monoclinic Ga2S3 [Cc], Cr on Ga's site, site 4a at 0.16 0.4 0.49 | r2SCAN with HSE06 band edges | zero-phonon transition energy for hole capture by the q = -1 defect 1.64 eV | relaxation energy for hole capture in charge state -1 0.36 eV | ⟨ħω⟩ (h⁺ capture, initial q = -1) 39 meV | lower limit of the Huang-Rhys parameter for hole capture at q = -1 9.4 | classical barrier height E$_{b}$ for nonradiative h⁺ capture at q = -1 1.14 eV | E$_{em}$ (radiative h⁺ capture, initial charge -1) 1.28 eV
K$_{2}$MnP$_{2}$S$_{6}$ (001) [P2$_{1}$/c], terminated by 2 S over P | r2SCAN+rVV10 | calculated E$_{gap}$ at the surface 1.83 eV
α-strontium cyanamide, nitrogen self-interstitial, in the growth that favours it most | r2SCAN with HSE06 band edges | midgap formation energy 4.23 eV
GeAsS [Pnna], Br on S's site | r2SCAN+rVV10 with HSE06 band edges (remark: further charges may be stable) | zero-phonon transition energy for hole capture by the q = -1 defect 1.62 eV | relaxation energy for hole capture in charge state -1 0.35 eV | ⟨ħω⟩ (h⁺ capture, initial q = -1) 21 meV | lower limit of the Huang-Rhys parameter for hole capture at q = -1 17.1 | classical barrier height E$_{b}$ for nonradiative h⁺ capture at q = -1 1.15 eV | E$_{em}$ (radiative h⁺ capture, initial charge -1) 1.27 eV
BaPt2S3 [P41212], Pt vacancy, in the growth that favours it most | r2SCAN with HSE06 band edges | midgap formation energy 0.95 eV
Ag$_{2}$BeSiS$_{4}$ (110) [I-4], terminated by half a plane of AgBe over S | r²SCAN | outward displacement of the outermost Ag atoms relative to the slab centre -0.60 Å | outward displacement of the outermost Be atoms relative to the slab centre -0.98 Å
CuAlSe$_{0.75}$Te$_{1.25}$ [I-42d], random solid solution | HSE | calculated energy band gap 2.01 eV
Ni$_{2}$Sc$_{2}$O$_{7}$ (110) [Fd-3m], terminated by half a plane of O over half a plane of NiSc, half a plane of O and NiScO$_{3}$, from the bulk band edges | HSE | conduction band minimum below the vacuum level 5.52 eV
Sn3GeO8 [Immm], Sn vacancy, site 4f at 0.25 0.5 0 | r2SCAN with HSE06 band edges (remark: further charges may be stable) | unpaired-electron count n$_{unp}$ at a net charge of +1 1 | unpaired-electron count n$_{unp}$ at a net charge of 0 0.00 | unpaired-electron count n$_{unp}$ at a net charge of -1 1 | unpaired-electron count n$_{unp}$ at a net charge of -2 2 | unpaired-electron count n$_{unp}$ at a net charge of -3 1 | unpaired-electron count n$_{unp}$ at a net charge of -4 0.00
zinc-blende CdTe [F-43m], As on Te's site next to interstitial H | HSE | spin magnetic moment in the 0 charge state 0 μ_B
Ca$_{0.25}$Ba$_{0.75}$WO$_{4}$ [I4$_{1}$/a], random solid solution | r²SCAN | mean first-shell distance R for Ba–O pairs 2.74 Å | mean first-shell distance R for Ca–O pairs 2.55 Å
DyCoGa$_{5}$ (101) [P4/mmm], terminated by Dy over Ga and, on the other side, terminated by Ga over Ga and CoGa | r²SCAN | γ$_{avg}$ 1.39 J m⁻² | tensile surface stress averaged over both faces and all in-plane directions 1.9 N/m
TaNbO5 [Cc], (010) surface, ending in 2 O over O, from the bulk band edges | r²SCAN | conduction band minimum below the vacuum level 4.34 eV
2H-WSe2 [P63/mmc], Br on Se's site, in the growth that favours it most | r2SCAN+rVV10 with HSE06 band edges | midgap formation energy 1.59 eV
C15 YFe2 [Fd-3m], (100) surface, ending in Y over 2 Fe and, on the other side, ending in 2 Fe over Y | r²SCAN | γ$_{avg}$ 1.58 J m⁻² | tensile surface stress averaged over both faces and all in-plane directions 0.9 N/m
NdNiAl [P-62m], (10-10) surface, ending in Nd over Ni | r²SCAN | outward displacement of the outermost Nd atoms relative to the slab centre -0.12 Å
Gd$_{2}$Si$_{0.5}$Ge$_{0.5}$O$_{5}$ [P2$_{1}$/c], random solid solution | HSE | calculated energy band gap 6.01 eV
BiScTe$_{3}$ [R3m], interstitial hydrogen | r2SCAN+rVV10 with HSE06 band edges | ZPL energy for electron capture by the 0 charge state 0.73 eV | reorganization energy for electron capture by the q = 0 defect 0.43 eV | ⟨ħω⟩ (e⁻ capture, initial q = 0) 37 meV | lower bound on the Huang–Rhys factor S for electron capture in charge state 0 11.6 | classical energy barrier to non-radiative electron capture by the defect in charge state 0 0.05 eV
C4H4BrN2NaO3 [C2/c], O vacancy, site 8f at 0.15 0.12 0.37 | r2SCAN+rVV10 with HSE06 band edges (remark: further charges may be stable) | unpaired-electron count n$_{unp}$ at a net charge of +1 1 | unpaired-electron count n$_{unp}$ at a net charge of 0 0.00
zirconium digermanide [Cmcm], dilute Ga dopant | r²SCAN (remark: it replaces Ge) | ΔH$_{soln}$ (at solute saturation) -0.13 eV | solute-induced volume change -1.6 Å³ per solute atom
lithium hafnate [C2/c], aluminum incorporated on the hafnium sublattice | r2SCAN with HSE06 band edges (remark: further charges may be stable) | PL FWHM (300 K, electron capture, initial charge 0) 0.87 eV
Sr$_{2}$Co$_{2}$O$_{5}$ (010) [Cc], terminated by 2 O over O, from the bulk band edges | HSE | E$_{vac}$ − E$_{VBM}$ 6.30 eV
Ba$_{2}$NF (10-14) [R-3m], terminated by Ba over NF, from the bulk band edges | HSE | E$_{vac}$ − E$_{VBM}$ 2.45 eV
VF5 [Pnma], (001) surface, ending in half a plane of F over F, from the bulk band edges | r2SCAN+rVV10 | conduction band minimum below the vacuum level 7.58 eV
KTlBr$_{4}$ (101) [Pnna], terminated by K over Br, from the bulk band edges | r2SCAN+rVV10 | conduction band minimum below the vacuum level 4.29 eV
rubidium hexafluorouranate(IV) [Cmcm], (010) surface, terminated by 2 F over 2 Rb | r2SCAN+U | on-site magnetic moment μ of the outermost U atoms 1.67 μ_B
NiPd$_{3}$Si$_{4}$ [P2$_{1}$/m], dilute Au dopant | r²SCAN (remark: it replaces Ni; with a chemical potential of -1.05 eV for the replaced atom) | ΔH$_{sol}$ (elemental solute reference) 0.32 eV
La3Se4 [I-43d], (100) surface, ending in La over 2 Se and, on the other side, ending in 2 Se over 2 La | r2SCAN+rVV10 | γ$_{avg}$ 0.90 J m⁻² | tensile surface stress averaged over both faces and all in-plane directions 0.5 N/m
ordered CdTe0.25Se0.25S0.5 [I-42m], cadmium-site vacancy (VCd) | r2SCAN+rVV10 with HSE06 band edges | (0/2+) defect level above the top of the valence band 0.38 eV | (0/2+) defect level below the bottom of the conduction band 1.22 eV | (-/0) defect level above the top of the valence band 0.66 eV | (-/0) defect level below the bottom of the conduction band 0.93 eV | (2-/-) defect level above the top of the valence band 0.92 eV | (2-/-) defect level below the bottom of the conduction band 0.67 eV
Ca2NiWO6 [P21/c], (10-1) surface, ending in O over O | r2SCAN+U | specific surface energy 1.27 J m⁻²
LaPd2Ge [Pnma], (101) surface, ending in La over La and Ge | r²SCAN | average surface stress (f$_{xx}$ + f$_{yy}$)/2 (positive in tension) 1.2 N/m
Er$_{2}$ReB$_{6}$ (041) [Pbam], terminated by B over 2 B | r²SCAN | outward displacement of the outermost B atoms relative to the slab centre -0.33 Å